Simulation summary

According to r2SCAN+rVV10, tetragonal Nb5Mo3 in P4/mmm ([001] axis strained uniaxially by -2.4%) has a density of states within about 0.2 eV of the Fermi level of 0.799 states/eV per atom.

According to PBEsol, InCoS2 in R-3m has a formation energy of -0.42 eV per atom.

At the PBEsol level, orthorhombic TiAlMo5 in Fmm2 (at 1.5 GPa) shows a volume of 15.2 Å³ per atom.

According to WC, monoclinic La4CuO7 in C2/m (at 20 GPa) has a density of states within about 0.4 eV of the Fermi level of 0.058 states/eV per atom.